With rev-vdW-DF2, we obtain for solid Ti(C9H19O4Si2)2(OSiMe3)2 (C9H19O4Si2 has SMILES C[Si](C)(C)OC(=O)C=C([O-])O[Si](C)(C)C) (molecular crystal, SG C2/c, 2 f.u./primitive cell, hypothetical packing modeled on the Zr analog) an average Ti–O bond length of 1.973 Å, a shortest H···H contact between neighboring molecules of 2.28 Å, a shortest intermolecular carbon–hydrogen contact distance of 2.87 Å and a shortest intermolecular oxygen–hydrogen contact distance of 2.69 Å.